monoclinic Bi₂VTe₅ (C2/m) / r²SCAN+rVV10 / highest magnetic moment on any atom: 2.46 μB / magnetic polarization J: 0.00 T / ferromagnetic stabilization energy relative to the lowest competing magnetic order: -10 meV per magnetic atom
orthorhombic MgNiFeSnSe₄ (Pmmm) / r²SCAN+rVV10 / highest magnetic moment on any atom: 3.16 μB / magnetic polarization J: 0.02 T / magnitude of the spin polarisation P at the Fermi energy: 43 % / ferromagnetic stabilization energy relative to the lowest competing magnetic order: -204 meV per magnetic atom
monoclinic RbCuCoO₂ (P2₁) / r²SCAN+U / highest magnetic moment on any atom: 2.35 μB / magnetic polarization J: 0.00 T / ferromagnetic stabilization energy relative to the lowest competing magnetic order: -55 meV per magnetic atom
cubic PbNi₆O₈ (Fm-3m) / r²SCAN+U / highest magnetic moment on any atom: 1.68 μB / magnetic polarization J: 0.00 T / ferromagnetic stabilization energy relative to the lowest competing magnetic order: -98 meV per magnetic atom
hexagonal ordered Rb₀.₅Li₀.₅FeO₂ (P-62c) / r²SCAN+U / highest magnetic moment on any atom: 3.67 μB / magnetic polarization J: 0.00 T / ferromagnetic stabilization energy relative to the lowest competing magnetic order: -314 meV per magnetic atom
rhombohedral CoRh₃O₆ (R3m) / r²SCAN+U (remark: the magnetic order is undecided) / highest magnetic moment on any atom: 2.48 μB / magnetic polarization J: 0.08 T / magnitude of the spin polarisation P at the Fermi energy: 65 % / ferromagnetic stabilization energy relative to the lowest competing magnetic order: -4 meV per magnetic atom
hexagonal Zr₃Ti₂Mn₃ (P6/mmm) / r²SCAN / highest magnetic moment on any atom: 3.13 μB / magnetic polarization J: 0.07 T / magnitude of the spin polarisation P at the Fermi energy: 5 % / ferromagnetic stabilization energy relative to the lowest competing magnetic order: -137 meV per magnetic atom
orthorhombic LaCoHf₂N₄ (Immm) / r²SCAN / highest magnetic moment on any atom: 0.36 μB / magnetic polarization J: 0.00 T / magnitude of the spin polarisation P at the Fermi energy: 0.00 % / ferromagnetic stabilization energy relative to the lowest competing magnetic order: -10 meV per magnetic atom